First-principles data

crystal; symmetry; case; method; result
Ti2Mg3O5; P-3m1, No. 164; -; r²SCAN; net magnetization 0.00 μ_B/atom
Sn2Au2Cs; P-3m1, No. 164; (0001) surface plane; r²SCAN; electron work function 1.07 eV